First-principles data

| crystal | symmetry | theory | theoretical energy band gap [eV] |
|---|---|---|---|
| BaSrRh2In4 | Amm2 | r2SCAN | 0.00 |